DFT results

BN(C(CH3)(NCH3))(CH3)* → Me-amd* + B* on Co(0001), Me-amd: N,N'-dimethylacetamidinate | rev-vdW-DF2 (remark: not checked against measurements) | reaction energy (each species adsorbed separately): 1.15 eV